Computed values

[r²SCAN] Ge₂OSc₄ in I4/mmm, aluminum incorporated on the germanium sublattice, on 1 of 10 sublattice sites: substitution energy = 1.4 eV
[SG4] SnSi3C in Imm2, Ge substituting for C (next to 4 Sn), 1 in 10: density of states within about 0.4 eV of the Fermi level = 0.131 states/eV per atom
[r²SCAN] Sn2GeSi9 in Pmm2, Al substituting for Si (site 4 of 9), 1 in 36: substitution energy = 0.6 eV
[HSE06] C₄Nb₃TaTi in Cm: calculated band gap = 0.0 eV
[SOGGA11-X] H₂SSr₂ in P3̄m1: calculated band gap = 4.6 eV
[HSE06+D3] MoS₂Se₂W in C2/m, ultrathin sheet, 1 ML: mean distance to the nearest neighbour = 2.429 Å, height between the outermost atoms = 3.215 Å, lattice constant a = 3.204 Å, lattice constant b = 5.549 Å
[r2SCAN+rVV10] ZnBi2O4 in C2/m, Ge substituting for Bi, 1 in 8: net spin moment of the cell = 1 μB, largest spin moment on one atom = 0.156 μB
[PBEsol+SOC] PrCoGe in P4/nmm: density of states within about 0.2 eV of the Fermi level = 2.486 states/eV per atom, largest spin moment on one atom = 1.857 μB, largest orbital moment on one atom, in size = 1.350 μB
[PBEsol+D3(BJ)] GaInO₂(112̄0) surface in R3̄m, 9.0 Å thick film: work function = 4.4 eV
[rVV10] Co₂CrS₄ in P4̄2m: calculated band gap = 0.0 eV
[HSEsol+SOC] Ta4Ga2N in Pbam, (010) surface, 14.7 Å film: calculated band gap = 0.0 eV
[PBEsol] Cs₂GeSe₄ in P1̄, neutral missing germanium atom, supercell size: 28 atoms, reference: pure elements: defect formation energy = 1.7 eV
[PBEsol] 2H-SnS2 in P-3m1, Pd substituting for Sn, 1 in 9: calculated widest gap near the Fermi level = 1.166 eV, calculated gap between filled and empty levels = 1.166 eV; vs experiment: undoped SnS2 (berndtite, P-3m1): band gap = 2.1 eV
[r²SCAN] GdIr₄LuTi₄ in Cmmm: volume = 19 Å³/atom
[PBEsol] Au₂CaZn₅ in Immm (remark: without LO-TO splitting): top optical phonon = 218 cm-1
[r²SCAN] Ag3PSe4 in Pmn21, Au substituting for Ag (site 1 of 2), 16.7% Au: lattice constant a = 7.917 Å, lattice constant b = 7.350 Å, lattice constant c = 6.680 Å, mean distance from the doped site to its 6 nearest neighbours = 2.804 Å, change in volume per atom = -0.374 %